DFT results

Crystal; Symmetry; Functional; vdW-corrected r2SCAN CLTE at T = 300 K, averaged over the three axes [×10⁻⁶ K⁻¹]; Average linear thermal expansion coefficient from 300 to 1000 K calculated with r2SCAN [×10⁻⁶ K⁻¹]; Mode-averaged Grüneisen parameter at 300 K calculated with the r²SCAN functional; r2SCAN thermal pressure coefficient at 300 K [MPa/K]
NiS₂; Fd3̄m, #227; r2SCAN+rVV10, quasi-harmonic to first order; 4.7; 4.9; 0.43; 0.91